Calculated properties

[r²SCAN+D4 with independent particles and HSE06's gap] ZnTe4Cl4 [No. 82]: polarization-dependent absorption edge shift = 0.33 eV
[r²SCAN] Pd5Ga3 [No. 65]: net magnetic moment μ = 0.0 μ_B/atom